DFT results

Within SevenNet-0 (machine-learned potential), the (001) surface of WPt₂Ni₂ in C2/m, no. 12 (8.6 Å film) is found to have a surface energy of 1.99 J/m².
A neutral vacant In site (next to 4 Te) in AgIn₂Te₃I in P1, no. 1 (28-atom cell, from the pure elements) was studied in GGA-PBEsol, where its defect formation energy equals 2.52 eV.
Within HSE, a neutral Nb antisite on the Pt site (next to 2 Nb and 10 Pt) in NbPt₇ in C2/m, no. 12 (32-atom cell, Pt-rich) (remark: doubtful: it includes the strain energy of another functional's geometry) is found to have a defect formation energy of 2.23 eV.
Within r²SCAN+D4, Li substituting for Cu (site 1 of 2) in BaCu3O4 in Cmmm (16.7% Li) is found to have a calculated widest gap near the Fermi level of 0.375 eV and a calculated gap between filled and empty levels of 0.000 eV.
Within HSE12s, a substitutional Ta impurity at the vanadium site (site 2 of 4) in Nb₃V₈Al in P3m1, no. 156 (1 in 24) is found to have a density of states within about 0.4 eV of the Fermi level of 0.859 states/eV per atom.
Within HSE, a substitutional In impurity at the Ge site in Mg₃Ge₂ in P4₃2₁2, no. 96 (1 in 16) is found to have a density of states within about 0.4 eV of the Fermi level of 0.223 states/eV per atom.
Within HSE, the (010) surface of Rh2CoCu2Al5 in Amm2 (4.2 Å film) is found to have a net moment of 0.16 μB per atom.
A neutral vacant Fe site in Cr₂FeGaN in P4/mmm, no. 123 (30-atom cell) was studied in GGA-PBEsol (remark: doubtful), where its density of states within about 0.4 eV of the Fermi level equals 0.922 states/eV per atom, its spin polarisation near the Fermi level equals -7.94 %, its net spin moment of the cell equals 6.624 μB and its largest spin moment on one atom equals 1.223 μB.
A 2D sheet of NbMoSe₃Te in Pmn2₁, no. 31 (1 layer) was studied in rVV10, where its cleavage energy equals 0.49 J/m².
Within PET-OMat-S (machine-learned potential), a neutral Pd vacancy in CdPd3O4 in Pm-3n (32-atom cell, from the pure elements) is found to have a defect formation energy of 0.87 eV.
Mg₂In₇ in P-31m, no. 162 was studied in HSEsol (remark: doubtful), where its density of states within about 0.2 eV of the Fermi level equals 0.295 states/eV per atom.
orthorhombic indium(III) tungstate was studied in r²SCAN, where its calculated smallest direct gap equals 5.104 eV.